Computed values

Within HSE06, interstitial C near SiO2 on the (0001)/(000-1) faces of 4H-SiC, model 3 (0.6 Å into the amorphous SiO2 from interface 2, the C face, (000-1), of 4H-SiC against SiO2, bonded to 1 C + 1 O at charge +2, bonded to 1 C + 1 H + 1 O + 1 Si at charge -2) (remark: one site in one model; a metastable level; includes a wider rearrangement of the stack; the defect moves or rebonds away from this site; a charge may be bound only by the small cell; this method missed its lab check; includes rebonding) is found to have a vertical transition level for charge -2 to -1 above the VBM of 4H-SiC of 1.37 eV, a reorganization energy in the final charge state, q = -2 → -1 of 1.44 eV and a mass-weighted structural difference between the equilibrium geometries in charge states -1 and -2 of 17.9 amu^½ Å.